{"compound": "orthorhombic Ta3C", "space_group": "Pmmn, orthorhombic", "method": "r2SCAN", "permittivity at 633 nm (ε1)": 5.4, "permittivity at 633 nm (ε2)": 24}
{"compound": "orthorhombic RbCeF4", "space_group": "Pnma, orthorhombic", "method": "r2SCAN+U", "site moments (Ce) [μB]": 0.94}
{"compound": "rhombohedral BaSrAsI", "space_group": "R3m, rhombohedral", "method": "r2SCAN + spin-orbit coupling", "r2SCAN gap with the coupling [eV]": 1.55}
{"compound": "monoclinic BaAgBSe3", "space_group": "C2/m, monoclinic", "method": "r2SCAN+rVV10", "energy above hull [meV/atom]": 52, "cohesive energy [eV/atom]": 4.20, "density [g/cm³]": 5.37}
{"compound": "triclinic BaBi7Ti6O24", "space_group": "P1, triclinic", "method": "r2SCAN shifted to the HSE06 gap", "calculated onset above band gap [eV]": 0.45, "onset of direct absorption at 10 per μm [eV]": 4.31, "direct absorption at 589 nm [per μm]": 4.2, "efficiency of an ideal solar cell 0.5 μm thick by direct absorption [%]": 17.9}
{"compound": "rock salt-derived Mg2NbN3", "space_group": "C2/m, monoclinic", "method": "r2SCAN", "hole mass (along b) [m_e]": 0.59, "hole mass (at 3° from a) [m_e]": 0.63, "hole mass (at 3° from the normal to the ab plane) [m_e]": 1.8}
{"compound": "TiNiAs", "space_group": "P-62m", "method": "r2SCAN", "plasma frequency [eV]": 0.63, "rms Fermi velocity [×10⁵ m/s]": 1.57, "resistivity times mean free path [×10⁻¹⁶ Ω m²]": 235, "lowest plasma frequency [eV]": 0.61, "highest plasma frequency [eV]": 0.67, "resistivity times mean free path along best axis [×10⁻¹⁶ Ω m²]": 234}
{"compound": "orthorhombic CuMgPtO4", "space_group": "Imma, orthorhombic", "method": "r2SCAN+U", "Curie Weiss temperature [K]": 11}
{"compound": "monoclinic CsAu(IO3)4", "space_group": "C2, monoclinic", "method": "r2SCAN", "electron density of states mass [m_e]": 10, "effective density of conduction states at 300 K [per cm³]": 8.2e+20, "distance to the next conduction band [eV]": 1.18, "hole mass [m_e]": 13, "hole density of states mass [m_e]": 11, "effective density of valence states at 300 K [per cm³]": 9.2e+20}
{"compound": "tetragonal LaAgTe2", "space_group": "P-42_1m, tetragonal", "method": "r2SCAN+rVV10", "field gradient Vzz (Ag) [×10²¹ V/m²]": 4.68, "field gradient's asymmetry (Ag)": 0.00, "field gradient Vzz (La) [×10²¹ V/m²]": -3.94, "field gradient's asymmetry (La)": 0.93, "quadrupole coupling size (La) [MHz]": 19.6, "highest NQR line (La) [MHz]": 3.81}
{"compound": "CaZnOSe", "space_group": "Pnma", "method": "r2SCAN", "energy above hull [meV/atom]": 36, "cohesive energy [eV/atom]": 4.23, "density [g/cm³]": 4.38}
{"compound": "monoclinic La4SbP2Se", "space_group": "P2/m, monoclinic", "method": "r2SCAN+rVV10", "permittivity at 633 nm (ε1)": 8.4, "permittivity at 633 nm (ε2)": 6.3}
{"compound": "tetragonal HfGa2Al", "space_group": "I4/mmm, tetragonal", "method": "r2SCAN", "volume [Å³/atom]": 16.7}
{"compound": "tetragonal Fe2NbGa", "space_group": "P4/mmm, tetragonal", "method": "r2SCAN", "nearest neighbours (Fe–Ga) [Å]": 2.61, "nearest neighbours (Fe–Nb) [Å]": 2.61}
{"compound": "orthorhombic BaIr2Al5", "space_group": "Immm, orthorhombic", "method": "r2SCAN", "elastic constant (C11) [GPa]": 140, "elastic constant (C12) [GPa]": 27.6, "elastic constant (C13) [GPa]": -12.0, "elastic constant (C22) [GPa]": 164, "elastic constant (C23) [GPa]": 41.2, "elastic constant (C33) [GPa]": 81.6}
{"compound": "CsTlPb", "space_group": "Cm", "method": "r2SCAN", "absorption of a small sphere in water (400 to 700 nm) [μm²/μm³]": 16, "absorption of a small sphere in water (700 to 1350 nm) [μm²/μm³]": 4.4}
{"compound": "triclinic SrY2Si3O10", "space_group": "P-1, triclinic", "method": "r2SCAN", "hole mass (at 3° from b) [m_e]": 3.2, "hole mass (at 26° from the normal to the ab plane) [m_e]": 23, "hole mass (at 26° from a) [m_e]": 30}
{"compound": "hexagonal Mn4GaSnC2", "space_group": "P-6m2, hexagonal", "method": "r2SCAN", "calculated band gap with spin-orbit coupling [eV]": 0.00}
{"compound": "monoclinic Y4Pt5Cu", "space_group": "C2/m, monoclinic", "method": "r2SCAN", "interband ε2 (0.5 eV)": 94, "interband ε2 (0.75 eV)": 57, "interband ε2 (1 eV)": 34, "interband ε2 (1.25 eV)": 25, "interband ε2 (1.5 eV)": 19, "interband ε2 (2 eV)": 15}
{"compound": "triclinic C17H9F4N", "space_group": "P-1, triclinic", "method": "r2SCAN+rVV10", "electrons per atom (filled shells, F 2p)": 5.2, "band centre from the valence band top (filled shells, F 2p) [eV]": -6.42}
{"compound": "monoclinic CuP4Se3Cl", "space_group": "P2_1/c, monoclinic", "method": "r2SCAN+rVV10", "electrons per atom (filled shells, Cu 3d)": 9.7, "band centre from the valence band top (filled shells, Cu 3d) [eV]": -1.69, "electrons per atom (filled shells, P 3p)": 3.2, "electrons per atom (filled shells, Se 4p)": 4.2, "band centre from the valence band top (filled shells, Se 4p) [eV]": -3.13, "electrons per atom (filled shells, Cl 3p)": 5.6}
{"compound": "monoclinic CaGa2SiO6", "space_group": "C2/c, monoclinic", "method": "HSE06", "calculated band gap [eV]": 4.95}
{"compound": "rhombohedral Pb2ScPaS6", "space_group": "R3, rhombohedral", "method": "r2SCAN+rVV10", "distance to the next valence band [eV]": 0.18}
{"compound": "triclinic C8H8BiCl3N4", "space_group": "P-1, triclinic", "method": "r2SCAN+rVV10", "mean Bader charge (Bi) [e]": 1.78, "mean Bader charge (C) [e]": 0.56, "mean Bader charge (N) [e]": -1.31, "mean Bader charge (H) [e]": 0.12, "mean Bader charge (Cl) [e]": -0.66}